DFT results

crystal, space group, functional, magnetization M [Bohr magnetons per atom]
CaCdO2, "I41/amd, No. 141", r²SCANh, 0.00
Nb7O8, "Cmmm, No. 65", r²SCAN, 0.00
Rb2CrF6, "I4/mmm, No. 139", PBE, 0.00
CsMnIO6, "P312, No. 149", r²SCAN+rVV10, 0.00